First-principles data

BaMgO₈S₂ (#148), -1.2% biaxial strain in the (10-10) plane by r²SCAN → out-of-plane strain ε_⊥ for the (101̄0) orientation 0.773 %
BLaN₂ (#166), -1.5% biaxial strain in the (10-10) plane by r²SCAN → out-of-plane strain ε_⊥ for the (101̄0) orientation 1.322 %
AsLiSn (#166), -3% biaxial strain in the (10-10) plane by r²SCAN → out-of-plane strain ε_⊥ for the (101̄0) orientation 1.984 %
Ga₂O₅Zn₂ (#160), +1.5% biaxial strain in the (10-10) plane by HSE → out-of-plane strain ε_⊥ for the (101̄0) orientation -1.598 %
K₄Sb₂Zn (#166), -2% biaxial strain in the (10-10) plane by r²SCAN → out-of-plane strain ε_⊥ for the (101̄0) orientation 1.293 %
rhombohedral Al4C3 (R-3m), -2% biaxial strain in the (10-10) plane by r²SCAN → out-of-plane strain ε_⊥ for the (101̄0) orientation 1.058 %
Al₂AsIn₃Sb₄ (#160), -1% biaxial strain in the (10-10) plane by GGA-PBEsol → out-of-plane strain ε_⊥ for the (101̄0) orientation 0.814 %